First-principles data

Task: estimate the PBEsol result for ordered Al0.625In0.125Ga0.25Sb0.5As0.5 in P1.
Answer: energy of mixing from Al5Ga3Sb4As4 and Al5In3Sb4As4 in the Cm structure 4.722 meV/atom

Task: estimate the LDA result for ordered Al0.625In0.25Ga0.125Sb0.5As0.5 in P1 (remark: doubtful: it includes the strain energy of another functional's geometry).
Answer: energy of mixing from Al5Ga3Sb4As4 and Al5In3Sb4As4 in the Cm structure 3.008 meV/atom